perturbation theory for the dielectric response (r2SCAN) gives SbO(AsO4) in C2/c an optical dielectric constant entering the Fröhlich polaron model of 3.35.